{"formula": "a-In-Ga-O (cation ratio In:Ga = 1:2)", "case": "O atom (bonded to 3 In and 1 Ga; 2.56 Å from the defect) at an O vacancy (charge +2; the missing O was bonded to 1 In and 2 Ga; nearest metals Ga at 1.8 Å, In at 2.1 Å, Ga at 2.6 Å, Ga at 3.2 Å and In at 3.3 Å)", "xc": "r2SCAN meta-GGA", "remark": "not checked against measurements; a learned potential made the glass; includes a lasting rearrangement of the glass; without the cell's charged background, about 0.2 eV higher per unit of positive charge; with the core hole its sign may differ", "initial-state O 1s core-level binding energy shift relative to the O average in the defect-free film [eV]": -0.11, "initial-state chemical shift of the O 1s XPS binding energy from the same atom's defect-free value [eV]": 0.05}
{"formula": "a-In-Ga-O (cation ratio In:Ga = 3:1)", "case": "O atom (bonded to 3 In; 3.10 Å from the defect) at an O vacancy holding two H (charge 0; as two H on metals; the missing O was bonded to 3 In and 1 Ga; nearest metals In at 2.1 Å, Ga at 2.2 Å, In at 2.3 Å, In at 2.4 Å and In at 3.3 Å)", "xc": "r2SCAN meta-GGA", "remark": "not checked against measurements; a learned potential made the glass; with the core hole its sign may differ", "initial-state O 1s core-level binding energy shift relative to the O average in the defect-free film [eV]": -0.62, "initial-state chemical shift of the O 1s XPS binding energy from the same atom's defect-free value [eV]": 0.12}
{"formula": "a-In-Ga-O (cation ratio In:Ga = 1:5)", "case": "O atom (bonded to 3 Ga; 2.94 Å from the defect) at an O vacancy (charge +2; the missing O was bonded to 2 Ga; nearest metals Ga at 2.7 Å, Ga at 2.7 Å, Ga at 2.9 Å, Ga at 2.9 Å and Ga at 3.4 Å)", "xc": "r2SCAN meta-GGA", "remark": "not checked against measurements; a learned potential made the glass; includes a lasting rearrangement of the glass; without the cell's charged background, about 0.2 eV higher per unit of positive charge; with the core hole its sign may differ", "initial-state O 1s core-level binding energy shift relative to the O average in the defect-free film [eV]": 0.09, "initial-state chemical shift of the O 1s XPS binding energy from the same atom's defect-free value [eV]": -0.32}
{"formula": "a-In–Ga–Zn–O with cation ratio In:Ga:Zn = 1:1:2", "case": "O atom (bonded to 2 In and 1 Zn; 2.88 Å from the defect) at two interstitial H from a split H2 (charge 0; as one H on metal and a hydroxyl; the metals nearest to either H are Zn at 1.6 Å, Zn at 2.5 Å, In at 2.6 Å, In at 2.6 Å and In at 2.8 Å)", "xc": "r2SCAN meta-GGA", "remark": "not checked against measurements; a learned potential made the glass; with the core hole its sign may differ", "initial-state O 1s core-level binding energy shift relative to the O average in the defect-free film [eV]": -0.50, "initial-state chemical shift of the O 1s XPS binding energy from the same atom's defect-free value [eV]": -0.10}
{"formula": "a-In–Ga–Zn–O with cation ratio In:Ga:Zn = 1:4:1", "case": "O atom (bonded to 3 Ga; 2.94 Å from the defect) at an O vacancy holding one H (charge +1; as H on metal; the missing O was bonded to 3 Ga; nearest metals Ga at 1.7 Å, Ga at 1.9 Å, Ga at 2.4 Å, Ga at 3.6 Å and Ga at 3.8 Å)", "xc": "r2SCAN meta-GGA", "remark": "not checked against measurements; a learned potential made the glass; without the cell's charged background, about 0.2 eV higher per unit of positive charge; with the core hole its sign may differ", "initial-state O 1s core-level binding energy shift relative to the O average in the defect-free film [eV]": -0.15, "initial-state chemical shift of the O 1s XPS binding energy from the same atom's defect-free value [eV]": 0.24}
{"formula": "amorphous Ga-Zn oxide (Ga:Zn = 5:1)", "case": "O atom (bonded to 3 Ga; 3.18 Å from the defect) at interstitial H (charge +1; as a hydroxyl; nearest metals Ga at 2.4 Å, Zn at 2.5 Å, Ga at 3.0 Å, Ga at 3.1 Å and Ga at 3.2 Å)", "xc": "r2SCAN meta-GGA", "remark": "not checked against measurements; a learned potential made the glass; without the cell's charged background, about 0.2 eV higher per unit of positive charge; with the core hole its sign may differ", "initial-state O 1s core-level binding energy shift relative to the O average in the defect-free film [eV]": 0.07, "initial-state chemical shift of the O 1s XPS binding energy from the same atom's defect-free value [eV]": 0.14}
{"formula": "a-In–Ga–Zn–O with cation ratio In:Ga:Zn = 2:3:1", "case": "O atom (bonded to 2 Ga and 1 Zn; 2.74 Å from the defect) at an O vacancy with one H 3.0 Å away (charge -1; as H on metal; the missing O was bonded to 2 Ga and 1 Zn; the metals nearest to the vacant site are Zn at 1.8 Å, In at 2.0 Å, In at 2.5 Å, Ga at 3.3 Å and Ga at 3.5 Å)", "xc": "r2SCAN meta-GGA", "remark": "not checked against measurements; a learned potential made the glass; metals trap two of the electrons, and in HSE06 such forms are almost never as stable as charge +1; includes a lasting rearrangement of the glass; without the cell's charged background, about 0.2 eV higher per unit of positive charge; with the core hole its sign may differ", "initial-state O 1s core-level binding energy shift relative to the O average in the defect-free film [eV]": -0.07, "initial-state chemical shift of the O 1s XPS binding energy from the same atom's defect-free value [eV]": 0.07}
{"formula": "a-In-Zn-O (cation ratio In:Zn = 5:1)", "case": "O atom (bonded to 3 In; 3.19 Å from the defect) at interstitial H (charge -1; as H on metal; nearest metals In at 1.9 Å, In at 2.0 Å, In at 2.9 Å, In at 3.1 Å and In at 3.3 Å)", "xc": "r2SCAN meta-GGA", "remark": "not checked against measurements; a learned potential made the glass; usually not the lowest form at this charge; includes a lasting rearrangement of the glass; without the cell's charged background, about 0.2 eV higher per unit of positive charge; with the core hole its sign may differ", "initial-state O 1s core-level binding energy shift relative to the O average in the defect-free film [eV]": -0.39, "initial-state chemical shift of the O 1s XPS binding energy from the same atom's defect-free value [eV]": 0.10}
{"formula": "a-Ga-Zn-O (cation ratio Ga:Zn = 1:5)", "case": "O atom (of a hydroxyl; neighbours Zn at 1.99 Å (which has 4 O), Zn at 2.00 Å (5 O), Zn at 2.07 Å (5 O); H at 1.008 Å; 1.01 Å from the defect) at interstitial H (charge +1; as a hydroxyl; nearest metals Zn at 2.4 Å, Zn at 2.5 Å, Zn at 2.5 Å, Zn at 2.6 Å and Zn at 2.8 Å)", "xc": "r2SCAN meta-GGA", "remark": "not checked against measurements; a learned potential made the glass; includes a lasting rearrangement of the glass; without the cell's charged background, about 0.2 eV higher per unit of positive charge; with the core hole its sign may differ", "initial-state O 1s core-level binding energy shift relative to the O average in the defect-free film [eV]": 0.05, "initial-state chemical shift of the O 1s XPS binding energy from the same atom's defect-free value [eV]": 0.47}
{"formula": "a-In–Ga–Zn–O with cation ratio In:Ga:Zn = 3:1:1", "case": "O atom (bonded to 1 In and 2 Zn; 2.60 Å from the defect) at an O vacancy holding one H (charge +1; as H on metal; the missing O was bonded to 3 In and 1 Zn; nearest metals In at 2.1 Å, In at 2.2 Å, Zn at 2.2 Å, In at 2.4 Å and Ga at 2.9 Å)", "xc": "r2SCAN meta-GGA", "remark": "not checked against measurements; a learned potential made the glass; without the cell's charged background, about 0.2 eV higher per unit of positive charge; with the core hole its sign may differ", "initial-state O 1s core-level binding energy shift relative to the O average in the defect-free film [eV]": 0.32, "initial-state chemical shift of the O 1s XPS binding energy from the same atom's defect-free value [eV]": 0.64}
{"formula": "a-InGaZnO4 cooled at a rate of 3 × 10¹² K/s", "case": "O atom (bonded to 1 In and 2 Ga; 3.63 Å from the defect) at an O vacancy with one H 2.4 Å away (charge -1; as H on metal; the missing O was bonded to 2 Ga and 1 Zn; the metals nearest to the vacant site are Zn at 1.4 Å, Ga at 1.4 Å, Ga at 2.0 Å, Zn at 3.4 Å and Zn at 3.7 Å)", "xc": "r2SCAN meta-GGA", "remark": "not checked against measurements; a learned potential made the glass; it may ionize in a larger cell; metals trap two of the electrons, and in HSE06 such forms are almost never as stable as charge +1; without the cell's charged background, about 0.2 eV higher per unit of positive charge; with the core hole its sign may differ", "initial-state O 1s core-level binding energy shift relative to the O average in the defect-free film [eV]": 0.07, "initial-state chemical shift of the O 1s XPS binding energy from the same atom's defect-free value [eV]": -0.04}
{"formula": "a-Ga-Zn-O (cation ratio Ga:Zn = 2:1)", "case": "O atom (bonded to 2 Ga and 1 Zn; 3.75 Å from the defect) at interstitial H (charge +1; as a hydroxyl; nearest metals Ga at 2.4 Å, Ga at 2.6 Å, Zn at 2.6 Å, Ga at 2.6 Å and Zn at 3.2 Å)", "xc": "r2SCAN meta-GGA", "remark": "not checked against measurements; a learned potential made the glass; without the cell's charged background, about 0.2 eV higher per unit of positive charge; with the core hole its sign may differ", "initial-state O 1s core-level binding energy shift relative to the O average in the defect-free film [eV]": -0.02, "initial-state chemical shift of the O 1s XPS binding energy from the same atom's defect-free value [eV]": 0.15}
{"formula": "a-In–Ga–Zn–O with cation ratio In:Ga:Zn = 1:1:4", "case": "O atom (bonded to 1 In and 3 Zn; 3.79 Å from the defect) at an O vacancy with one H 2.9 Å away (charge -1; as H on metal; the missing O was bonded to 4 Zn; the metals nearest to the vacant site are Zn at 1.1 Å, Zn at 1.6 Å, Zn at 2.2 Å, Zn at 3.2 Å and Zn at 3.3 Å)", "xc": "r2SCAN meta-GGA", "remark": "not checked against measurements; a learned potential made the glass; metals trap two of the electrons, and in HSE06 such forms are almost never as stable as charge +1; includes a lasting rearrangement of the glass; without the cell's charged background, about 0.2 eV higher per unit of positive charge; with the core hole its sign may differ", "initial-state O 1s core-level binding energy shift relative to the O average in the defect-free film [eV]": 0.15, "initial-state chemical shift of the O 1s XPS binding energy from the same atom's defect-free value [eV]": -0.09}
{"formula": "a-In-Zn-O (cation ratio In:Zn = 2:1)", "case": "O atom (bonded to 4 In; 3.21 Å from the defect) at an O vacancy holding one H (charge -1; as H on metal; the missing O was bonded to 3 In; nearest metals In at 1.8 Å, In at 2.0 Å, In at 3.0 Å, In at 3.5 Å and Zn at 3.5 Å)", "xc": "r2SCAN meta-GGA", "remark": "not checked against measurements; a learned potential made the glass; it may ionize in a larger cell; metals trap two of the electrons, and in HSE06 such forms are almost never as stable as charge +1; includes a lasting rearrangement of the glass; without the cell's charged background, about 0.2 eV higher per unit of positive charge; with the core hole its sign may differ", "initial-state O 1s core-level binding energy shift relative to the O average in the defect-free film [eV]": -0.07, "initial-state chemical shift of the O 1s XPS binding energy from the same atom's defect-free value [eV]": -0.27}
{"formula": "a-In–Ga–Zn–O with cation ratio In:Ga:Zn = 2:1:3", "case": "O atom (bonded to 1 In and 2 Zn; 2.97 Å from the defect) at an O vacancy holding one H (charge +1; as H on metal; the missing O was bonded to 1 Ga and 3 Zn; nearest metals Zn at 1.8 Å, Zn at 2.0 Å, Zn at 2.3 Å, Ga at 2.9 Å and Zn at 3.4 Å)", "xc": "r2SCAN meta-GGA", "remark": "not checked against measurements; a learned potential made the glass; without the cell's charged background, about 0.2 eV higher per unit of positive charge; with the core hole its sign may differ", "initial-state O 1s core-level binding energy shift relative to the O average in the defect-free film [eV]": -0.35, "initial-state chemical shift of the O 1s XPS binding energy from the same atom's defect-free value [eV]": -0.15}
{"formula": "a-In–Ga–Zn–O with cation ratio In:Ga:Zn = 1:2:1", "case": "O atom (bonded to 1 In and 2 Ga; 3.67 Å from the defect) at interstitial H (charge +1; as a hydroxyl; nearest metals In at 2.6 Å, Zn at 2.7 Å, In at 2.8 Å, Zn at 2.9 Å and In at 3.0 Å)", "xc": "r2SCAN meta-GGA", "remark": "not checked against measurements; a learned potential made the glass; without the cell's charged background, about 0.2 eV higher per unit of positive charge; with the core hole its sign may differ", "initial-state O 1s core-level binding energy shift relative to the O average in the defect-free film [eV]": -0.12, "initial-state chemical shift of the O 1s XPS binding energy from the same atom's defect-free value [eV]": 0.13}
{"formula": "amorphous Ga-Zn oxide (Ga:Zn = 1:1)", "case": "O atom (bonded to 2 Ga and 2 Zn; 3.02 Å from the defect) at an O vacancy with one H 2.4 Å away (charge -1; as H on metal; the missing O was bonded to 1 Ga and 2 Zn; the metals nearest to the vacant site are Ga at 1.4 Å, Zn at 1.6 Å, Zn at 1.7 Å, Ga at 3.3 Å and Ga at 3.4 Å)", "xc": "r2SCAN meta-GGA", "remark": "not checked against measurements; a learned potential made the glass; metals trap two of the electrons; without the cell's charged background, about 0.2 eV higher per unit of positive charge; with the core hole its sign may differ", "initial-state O 1s core-level binding energy shift relative to the O average in the defect-free film [eV]": 0.44, "initial-state chemical shift of the O 1s XPS binding energy from the same atom's defect-free value [eV]": -0.19}
{"formula": "a-In–Ga–Zn–O with cation ratio In:Ga:Zn = 2:1:1", "case": "interstitial H (charge +1)", "xc": "r2SCAN meta-GGA", "remark": "not checked against measurements; a learned potential made the glass; without the cell's charged background, about 0.2 eV higher per unit of positive charge; with the core hole its sign may differ; some sites aren't minima in HSE06; some sites include a lasting rearrangement of the glass", "defect-induced change in the average initial-state 1s binding energy of the same non-hydroxyl oxygen atoms within 4 Å of the defect (mean across 33 sites) [eV]": 0.08, "initial-state O 1s ⟨E_B(with defect) − E_B(without defect)⟩ over the same non-OH O atoms within 4 Å of the defect (minimum of 33 sites) [eV]": -0.16, "maximum over 33 defect sites of the mean initial-state O 1s core-level binding-energy shift of non-hydroxyl O atoms within 4 Å of the defect, relative to the same atoms without the defect [eV]": 0.19}
{"formula": "amorphous In-Ga oxide (In:Ga = 2:1)", "case": "O atom (bonded to 1 In and 2 Ga; 2.67 Å from the defect) at interstitial H (charge +1; as a hydroxyl; nearest metals In at 2.3 Å, In at 2.6 Å, In at 2.7 Å, In at 2.7 Å and Ga at 3.0 Å)", "xc": "r2SCAN meta-GGA", "remark": "not checked against measurements; a learned potential made the glass; without the cell's charged background, about 0.2 eV higher per unit of positive charge; with the core hole its sign may differ", "initial-state O 1s core-level binding energy shift relative to the O average in the defect-free film [eV]": 0.47, "initial-state chemical shift of the O 1s XPS binding energy from the same atom's defect-free value [eV]": -0.08}
{"formula": "a-In-Zn-O (cation ratio In:Zn = 1:5)", "case": "O atom (of a hydroxyl; neighbours Zn at 1.98 Å (which has 3 O), Zn at 2.02 Å (4 O), Zn at 2.34 Å (6 O); H at 1.002 Å; 1.0 Å from the defect) at interstitial H (charge -1; as a hydroxyl; nearest metals Zn at 2.4 Å, Zn at 2.5 Å, Zn at 2.7 Å, Zn at 2.8 Å and Zn at 2.8 Å)", "xc": "r2SCAN meta-GGA", "remark": "not checked against measurements; a learned potential made the glass; it may ionize in a larger cell; metals trap two of the electrons, and in HSE06 such forms are almost never as stable as charge +1; without the cell's charged background, about 0.2 eV higher per unit of positive charge; with the core hole its sign may differ", "initial-state O 1s core-level binding energy shift relative to the O average in the defect-free film [eV]": -0.07, "initial-state chemical shift of the O 1s XPS binding energy from the same atom's defect-free value [eV]": -0.20}
{"formula": "a-In–Ga–Zn–O with cation ratio In:Ga:Zn = 2:1:2", "case": "O atom (bonded to 1 In and 3 Zn; 3.85 Å from the defect) at two interstitial H from a split H2 (charge 0; as one H on metal and a hydroxyl; the metals nearest to either H are In at 1.9 Å, Zn at 2.4 Å, Zn at 2.4 Å, Zn at 2.5 Å and Zn at 2.5 Å)", "xc": "r2SCAN meta-GGA", "remark": "not checked against measurements; a learned potential made the glass; with the core hole its sign may differ", "initial-state O 1s core-level binding energy shift relative to the O average in the defect-free film [eV]": -0.07, "initial-state chemical shift of the O 1s XPS binding energy from the same atom's defect-free value [eV]": 0.02}
{"formula": "a-In-Ga-O (cation ratio In:Ga = 1:1)", "case": "O atom (bonded to 3 In and 1 Ga; 3.43 Å from the defect) at interstitial H (charge +1; as a hydroxyl; nearest metals In at 2.7 Å, In at 2.7 Å, In at 2.8 Å, Ga at 3.0 Å and Ga at 3.4 Å)", "xc": "r2SCAN meta-GGA", "remark": "not checked against measurements; a learned potential made the glass; without the cell's charged background, about 0.2 eV higher per unit of positive charge; with the core hole its sign may differ", "initial-state O 1s core-level binding energy shift relative to the O average in the defect-free film [eV]": 0.40, "initial-state chemical shift of the O 1s XPS binding energy from the same atom's defect-free value [eV]": 0.11}
{"formula": "a-In-Zn-O (cation ratio In:Zn = 1:1)", "case": "O atom (neighbours In at 2.11 Å (which has 5 O), In at 2.12 Å (6 O), In at 2.15 Å (4 O); 2.46 Å from the defect) at interstitial H (charge -1; as H on metal; nearest metals In at 1.9 Å, In at 2.0 Å, In at 2.6 Å, In at 3.2 Å and In at 3.5 Å)", "xc": "r2SCAN meta-GGA", "remark": "not checked against measurements; a learned potential made the glass; usually not the lowest form at this charge; without the cell's charged background, about 0.2 eV higher per unit of positive charge; with the core hole its sign may differ", "initial-state O 1s core-level binding energy shift relative to the O average in the defect-free film [eV]": -0.33, "initial-state chemical shift of the O 1s XPS binding energy from the same atom's defect-free value [eV]": -0.84}
{"formula": "a-In–Ga–Zn–O with cation ratio In:Ga:Zn = 3:2:1", "case": "O atom (bonded to 1 In and 2 Ga; 3.45 Å from the defect) at an O vacancy (charge +2; the missing O was bonded to 3 In and 1 Ga; nearest metals In at 2.3 Å, In at 2.4 Å, Ga at 2.4 Å, In at 2.5 Å and Ga at 3.7 Å)", "xc": "r2SCAN meta-GGA", "remark": "not checked against measurements; a learned potential made the glass; without the cell's charged background, about 0.2 eV higher per unit of positive charge; with the core hole its sign may differ", "initial-state O 1s core-level binding energy shift relative to the O average in the defect-free film [eV]": -1.07, "initial-state chemical shift of the O 1s XPS binding energy from the same atom's defect-free value [eV]": -0.48}
{"formula": "a-In–Ga–Zn–O with cation ratio In:Ga:Zn = 1:3:6", "case": "O atom (bonded to 1 Ga and 2 Zn; to 1 In, 1 Ga and 2 Zn without the defect; 3.49 Å from the defect) at interstitial H (charge -1; as a hydroxyl; nearest metals Zn at 2.3 Å, Zn at 2.4 Å, Ga at 2.6 Å, Zn at 2.6 Å and In at 3.0 Å)", "xc": "r2SCAN meta-GGA", "remark": "not checked against measurements; a learned potential made the glass; metals trap two of the electrons, and in HSE06 such forms are almost never as stable as charge +1; includes a lasting rearrangement of the glass; without the cell's charged background, about 0.2 eV higher per unit of positive charge; with the core hole its sign may differ", "initial-state O 1s core-level binding energy shift relative to the O average in the defect-free film [eV]": -0.12, "initial-state chemical shift of the O 1s XPS binding energy from the same atom's defect-free value [eV]": -0.53}
{"formula": "a-In-Zn-O (cation ratio In:Zn = 1:3)", "case": "O atom (bonded to 1 In and 3 Zn; 3.81 Å from the defect) at an O vacancy holding two H (charge +2; as one H on metal and a hydroxyl; the missing O was bonded to 3 In and 1 Zn; nearest metals Zn at 1.7 Å, In at 2.0 Å, In at 2.6 Å, In at 3.0 Å and In at 3.6 Å)", "xc": "r2SCAN meta-GGA", "remark": "not checked against measurements; a learned potential made the glass; without the cell's charged background, about 0.2 eV higher per unit of positive charge; with the core hole its sign may differ", "initial-state O 1s core-level binding energy shift relative to the O average in the defect-free film [eV]": -0.29, "initial-state chemical shift of the O 1s XPS binding energy from the same atom's defect-free value [eV]": -0.03}
{"formula": "amorphous Ga2O3", "case": "O atom (bonded to 3 Ga; 2.20 Å from the defect) at an O vacancy holding two H (charge 0; as two H on metals; the missing O was bonded to 3 Ga; nearest metals Ga at 1.6 Å, Ga at 2.0 Å, Ga at 2.1 Å, Ga at 3.0 Å and Ga at 3.6 Å)", "xc": "r2SCAN meta-GGA", "remark": "not checked against measurements; a learned potential made the glass; with the core hole its sign may differ", "initial-state O 1s core-level binding energy shift relative to the O average in the defect-free film [eV]": 0.30, "initial-state chemical shift of the O 1s XPS binding energy from the same atom's defect-free value [eV]": -0.02}
{"formula": "a-Ga-Zn-O (cation ratio Ga:Zn = 1:2)", "case": "O atom (bonded to 4 Zn; 3.64 Å from the defect) at interstitial H (charge -1; as a hydroxyl; nearest metals Zn at 2.4 Å, Zn at 2.6 Å, Zn at 2.6 Å, Zn at 2.6 Å and Zn at 2.7 Å)", "xc": "r2SCAN meta-GGA", "remark": "not checked against measurements; a learned potential made the glass; metals trap two of the electrons, and in HSE06 such forms are almost never as stable as charge +1; includes a lasting rearrangement of the glass; without the cell's charged background, about 0.2 eV higher per unit of positive charge; with the core hole its sign may differ", "initial-state O 1s core-level binding energy shift relative to the O average in the defect-free film [eV]": 0.00, "initial-state chemical shift of the O 1s XPS binding energy from the same atom's defect-free value [eV]": 0.00}
{"formula": "a-In–Ga–Zn–O with cation ratio In:Ga:Zn = 4:1:1", "case": "O atom (bonded to 3 In; 3.33 Å from the defect) at interstitial H (charge -1; as H on metal; nearest metals Zn at 1.6 Å, In at 1.9 Å, Ga at 2.8 Å, In at 2.9 Å and Ga at 3.0 Å)", "xc": "r2SCAN meta-GGA", "remark": "not checked against measurements; a learned potential made the glass; usually not the lowest form at this charge; includes a lasting rearrangement of the glass; without the cell's charged background, about 0.2 eV higher per unit of positive charge; with the core hole its sign may differ", "initial-state O 1s core-level binding energy shift relative to the O average in the defect-free film [eV]": -0.57, "initial-state chemical shift of the O 1s XPS binding energy from the same atom's defect-free value [eV]": 0.10}
{"formula": "amorphous In-Ga-Zn oxide (In:Ga:Zn = 1:3:2)", "case": "O atom (bonded to 1 In, 1 Ga and 2 Zn; 3.08 Å from the defect) at an O vacancy (charge +2; the missing O was bonded to 2 In and 1 Ga; nearest metals In at 2.2 Å, Ga at 2.8 Å, In at 3.0 Å, Zn at 3.2 Å and Ga at 3.3 Å)", "xc": "r2SCAN meta-GGA", "remark": "not checked against measurements; a learned potential made the glass; without the cell's charged background, about 0.2 eV higher per unit of positive charge; with the core hole its sign may differ", "initial-state O 1s core-level binding energy shift relative to the O average in the defect-free film [eV]": 0.50, "initial-state chemical shift of the O 1s XPS binding energy from the same atom's defect-free value [eV]": 0.25}
{"formula": "amorphous In-Ga-Zn oxide (In:Ga:Zn = 10:1:1)", "case": "O atom (bonded to 3 In; 3.88 Å from the defect) at an O vacancy holding one H (charge -1; as H on metal; the missing O was bonded to 4 In; nearest metals In at 1.7 Å, In at 1.9 Å, In at 2.6 Å, In at 2.6 Å and In at 4.0 Å)", "xc": "r2SCAN meta-GGA", "remark": "not checked against measurements; a learned potential made the glass; it may ionize in a larger cell; metals trap two of the electrons, and in HSE06 such forms are almost never as stable as charge +1; without the cell's charged background, about 0.2 eV higher per unit of positive charge; with the core hole its sign may differ", "initial-state O 1s core-level binding energy shift relative to the O average in the defect-free film [eV]": -0.14, "initial-state chemical shift of the O 1s XPS binding energy from the same atom's defect-free value [eV]": -0.14}
{"formula": "In2O3 in the amorphous phase", "case": "O atom (neighbours In at 2.13 Å (which has 5 O), In at 2.16 Å (5 O), In at 2.18 Å (6 O), In at 2.28 Å (5 O); 2.53 Å from the defect) at an O vacancy holding one H (charge +1; as H on metal; the missing O was bonded to 4 In; nearest metals In at 2.0 Å, In at 2.1 Å, In at 2.2 Å, In at 2.9 Å and In at 3.5 Å)", "xc": "r2SCAN meta-GGA", "remark": "not checked against measurements; a learned potential made the glass; without the cell's charged background, about 0.2 eV higher per unit of positive charge; with the core hole its sign may differ", "initial-state O 1s core-level binding energy shift relative to the O average in the defect-free film [eV]": 0.37, "initial-state chemical shift of the O 1s XPS binding energy from the same atom's defect-free value [eV]": 0.33}